Simulation summary

AsCdPSn [I212121, No. 24], antimony at the tin position / HSE06 / ε(1+/0) − Ev 0.75 eV / Ec − ε(1+/0) 0.00 eV
monoclinic O2Zr [P21/c, No. 14], platinum at the zirconium position / HSE06 / ε(2+/1+) − Ev 0.00 eV / Ec − ε(2+/1+) 5.25 eV / ε(1+/0) − Ev 0.87 eV / Ec − ε(1+/0) 4.39 eV / ε(0/2-) − Ev 2.90 eV / Ec − ε(0/2-) 2.36 eV
magnesium cadmium oxide (Mg2CdO3) [P-3m1, No. 164], chlorine at the oxygen position, 2d position, fractional coordinates 1/3, 2/3, 0.81 / r2SCAN with HSE06 band edges (remark: further charges may be stable) / ε(1+/0) − Ev 3.62 eV / Ec − ε(1+/0) 0.03 eV
magnesium zinc sulfide (MgZn3S4) [I-42m, No. 121], zinc vacancy, Wyck. 4d, x/a = 0, y/b = 0.5, z/c = 0.25 / r2SCAN with HSE06 band edges / ε(2+/0) − Ev 0.65 eV / Ec − ε(2+/0) 2.96 eV / ε(1-/2-) − Ev 1.63 eV / Ec − ε(1-/2-) 1.99 eV
normal spinel Mg2O4Ti, fluorine at the oxygen position / r2SCAN with HSE06 band edges / ε(1+/0) − Ev 4.51 eV / Ec − ε(1+/0) 1.79 eV / ε(0/1-) − Ev 5.40 eV / Ec − ε(0/1-) 0.90 eV
gallium nitride (GaN), tin–fluorine defect pair (Sn_Ga–F_N) / HSE06 / ε(3+/1+) − Ev 1.24 eV / Ec − ε(3+/1+) 1.95 eV
Sc6TeO12 [R-3], Sc vacancy / HSE06 (remark: further charges may be stable) / ε(3+/2+) − Ev 1.06 eV / Ec − ε(3+/2+) 4.35 eV / ε(2+/1+) − Ev 1.17 eV / Ec − ε(2+/1+) 4.24 eV / ε(1+/0) − Ev 1.69 eV / Ec − ε(1+/0) 3.71 eV
wurtzite AlN [P63mc], Ce on Al's site / DD-RSH-CAM / ε(1+/0) − Ev 3.14 eV / Ec − ε(1+/0) 3.33 eV